First-principles data

We ran r2SCAN molecular dynamics on the recoil ejection of Br from the surface of Br/Si(100) at a coverage of 1.7 nm⁻² (substrate initially bare with p(2×2) buckled dimers) (outermost Br atom with 1 Br-Si bond to the surface, recoil along the outward surface normal, 1.18 nm² cell, 0 K) (remark: not checked against measurements) and found that its outward kinetic energy left to the Br once it has escaped (estimated after a recoil of 4.976 eV) is 0.24 eV and its outward kinetic energy left to the Br once it has escaped (estimated after a recoil of 5.395 eV) is 0.74 eV.